First-principles data

| crystal | case | functional | remark | quadrupole coupling C_Q of ⁷¹Ga [MHz] | field-gradient asymmetry η |
|---|---|---|---|---|---|
| glassy Ga2O3 | Ga atom (bonded to 5 O; 3.88 Å from the defect) at an O vacancy holding two H (charge +2; as one H on metal and a hydroxyl; the missing O was bonded to 3 Ga; nearest metals Ga at 1.8 Å, Ga at 1.8 Å, Ga at 2.3 Å, Ga at 2.9 Å and Ga at 3.3 Å) | r²SCAN | such values missed their lab check; a learned potential made the glass | -31.0 | 0.21 |